Task: estimate the r²SCAN+rVV10 result for a single N adatom on one-layer WS2 (remark: not checked against measurements; the adatom is metastable, as it's lower once it enters or rearranges the surface).
Answer: adsorption energy relative to the free atom (negative = bound) -0.986 eV

Q: What does r²SCAN+rVV10 give for the reaction Sb(CH3)3(g) → Sb(CH3)2* + CH3* (dissociative adsorption) at the two atoms of one dimer (bare Si and bare Si) on otherwise H-covered Si(001)-2×1 (2.36 nm² cell) (remark: this method missed its lab check on barriers)?
A: The E_act (adsorbed reactants → TS) is 1.45 eV, the energy of the transition state with respect to the infinitely separated reactants is -0.01 eV and the activation energy of the backward reaction is 3.04 eV.